Computed values

Calculations on O at an interstitial site in amorphous In-Ga-Zn oxide (In:Ga:Zn = 4:1:1 at. ratio) (at a site where it rests at charge 0 as a peroxide ion, with O bonded to In at 2.12 Å, Ga at 2.18 Å, and O bonded to Zn at 1.97 Å, In at 2.12 Å, Fermi level at the conduction band minimum, against ½O2) with hybrid DFT (HSE06) (remark: a learned potential made the glass; not checked against measurements, and a related check on crystals missed; one site in one model; includes a lasting rearrangement of the glass) yield an E_form, charge state 0 of 0.99 eV and an E_form, charge state -2 of -1.20 eV.